DFT results

At the GGA-PBEsol level, Ni₆SiS₂ (No. 107) (at the lattice parameters of Ni₆SiSe₂) shows a mean distance to the nearest neighbour of 2.291 Å and a mean distance from the S site to its first shell of neighbours of 2.342 Å.
At the GGA-PBE level, ordered Mg₀.₅Hg₀.₅S (No. 160) (at the lattice parameters of MgCdS₂) shows a mean distance to the nearest neighbour of 2.484 Å and a mean distance from the Hg site to its 4 nearest neighbours of 2.563 Å.